Computed values

We ran r2SCAN+rVV10 on an F atom (bonded to C; one of 3 alike) of intact adsorbed CF4 on bare (-111) surface of monoclinic ZrO2 (θ = 0.75 nm⁻²) and found that its d(F–C) is 1.31 Å and its height h above the top non-H atom of the adsorbate-free slab is 3.3 Å.

When an F atom (bonded to C; one of 6 alike) of intact adsorbed hexafluoroacetylacetone (enol) on hydroxylated monoclinic HfO2(-111), with 2.3 terminal OH, 2.3 bridging OH and 2.3 H2O per nm² (coverage 0.76 per nm²) is calculated with r2SCAN+rVV10 (remark: at best metastable, as a reacted form is lower; a bond of the surface opens), the d(F–C) is 1.34 Å and the height h above the top non-H atom of the adsorbate-free slab is 1.4 Å.

When an F atom (in C5HF6O2; bonded to C; one of 6 alike) of reacted hexafluoroacetylacetone (enol) (split into C5HF6O2 (on Zn) and H (on O)) on fluorinated wurtzite-phase ZnO(10-10) carrying 11.9 F/nm² (θ = 0.75 nm⁻²) is calculated with r2SCAN+rVV10 (remark: the surface is metastable, as it has a lower form; other products may be lower), the d(F–C) is 1.34 Å and the height h above the top non-H atom of the adsorbate-free slab is 1.9 Å.

We ran r2SCAN+rVV10 on an F atom (in C5HF6O2; bonded to C; 1.6 Å above the adsorbate-free surface's top heavy atom; one of 2 alike) of reacted hexafluoroacetylacetone (enol) (split into C5HF6O2 (on Y) and H (on O)) on fluorinated bixbyite Y2O3(111), with 3.1 bridging F per nm² (coverage 0.52 per nm²) (remark: other products may be lower) and found that its d(F–C) is 1.33 Å.